Q: What does LAK on r²SCAN geometries give for an O atom (bonded to 1 In, 1 Ga and 1 Zn; 3.32 Å from the defect) at an O vacancy holding one H (charge +1; as H on metal; the missing O was bonded to 2 In and 1 Ga; nearest metals Ga at 1.7 Å, In at 2.4 Å, In at 2.6 Å, In at 3.3 Å and In at 3.6 Å) in amorphous In-Ga-Zn oxide (In:Ga:Zn = 4:1:1) (remark: such values missed their lab check; a learned potential made the glass)?
A: The quadrupole coupling C_Q of ¹⁷O is 4.40 MHz.

Task: estimate the ωB97M-V//r²SCAN+rVV10 result for the reaction O-H* + ZnEt2 → O-ZnEt* + C2H6 (first ligand exchange) on Ge(100)-(2×1) with OH-Ge-Ge-H dimers, all oriented the same way along the row (1.28 nm² surface cell) (remark: r2SCAN+rVV10 missed its lab check on barriers).
Answer: activation barrier (from the adsorbed state) 0.88 eV, transition-state energy (relative to the separated reactants) 0.10 eV, reverse barrier (from the adsorbed products) 1.68 eV and overall barrier (largest rise from any state to a later one, desorption included) 0.88 eV

Task: estimate the hybrid DFT (HSE06) result for a defect pair of a substitutional Li impurity at the Ga site and a substitutional S impurity at the N site (Li_Ga–S_N) in hexagonal gallium(III) nitride (net spin moment: 2 μB for charge +1, 1 μB for charge 0).
Answer: mass-weighted displacement ΔQ between the charge states (+1/0) 1.84 amu^½ Å and largest displacement of an atom between the charge states (+1/0) 0.18 Å

Task: estimate the PBEsol on HSE06 geometries result for a Si dangling bond (backed by two N and one O) with added O (charge -1; 2.7 Å into the amorphous Si4O5N2 from the interface; nearest its centre are O at 0.8 Å, Si at 0.8 Å and N at 2.1 Å) in a stack of Si4O5N2 on Si(001) (remark: atoms' shifts narrowly missed their lab check; one small model of the interface).
Answer: initial-state Si 2p binding-energy shift caused by the defect (one atom 3.6 Å from the defect's centre) -0.29 eV, initial-state Si 2p binding-energy shift caused by the defect (one atom 3.7 Å from the defect's centre) -0.09 eV, initial-state N 1s binding-energy shift caused by the defect (one atom 3.8 Å from the defect's centre) -0.35 eV, initial-state O 1s binding-energy shift caused by the defect (one atom 3.9 Å from the defect's centre) -0.28 eV, initial-state N 1s binding-energy shift caused by the defect (one atom 4.2 Å from the defect's centre) -1.30 eV and initial-state N 1s binding-energy shift caused by the defect (one atom 4.4 Å from the defect's centre) -0.20 eV

Task: estimate the HSE06 on r²SCAN+rVV10 geometries result for polar orthorhombic (Pca21) HfO2 with Y on 12.5% of the cation sites and W on 6.25% of the cation sites (stress-free, one quasi-random Hf26Y4W2O64 cell, uniform polarization reversal through the tetragonal structure).
Answer: calculated band gap (at the transition state) 4.0 eV

Q: What does LAK on r²SCAN geometries give for an O atom (neighbours Ga at 1.86 Å (which has 4 O), Ga at 1.92 Å (5 O), In at 2.03 Å (5 O); 2.39 Å from the defect) at interstitial H (charge -1; as H on metal; nearest metals Ga at 1.6 Å, Ga at 2.1 Å, In at 2.9 Å, Ga at 3.0 Å and Ga at 3.0 Å) in non-crystalline In-Ga oxide of metal composition In:Ga = 1:5 (remark: such values missed their lab check; a learned potential made the glass; usually not the lowest form at this charge)?
A: The quadrupole coupling C_Q of ¹⁷O is 6.39 MHz and the field-gradient asymmetry η is 0.33.

Q: What does PBEsol (partly with r²SCAN force constants) + T-matrix and Boltzmann transport give for a potassium atom occupying a zinc lattice site in ZnO (zinc oxide) (charge state -1, free-carrier scattering neglected, defect concentration 1 × 10²⁰ cm⁻³, directionally averaged) (remark: the same calculation in r2SCAN missed its lab check on dopants that give free carriers; the defect's scattering is probably a little low)?
A: The lattice thermal conductivity at 300 K (with only the defect's force-constant change) is 27.9 W/(m K).

Task: estimate the PBEsol ΔSCF on r²SCAN+rVV10 geometries result for an Al atom (bonded to 3 Cl, and to O of the surface) of intact adsorbed AlCl3 on hydroxylated monoclinic HfO2(001), with 7.6 bridging OH per nm² (coverage 0.95 per nm²) (remark: its lab check passed, but had no case like this; its calibration, in a metal, may not carry over; at best metastable, as a reacted form is lower).
Answer: core-level Al 2p3/2 binding energy (from the vacuum level of the adsorbate-free surface, calibrated to one measured line) 79.70 eV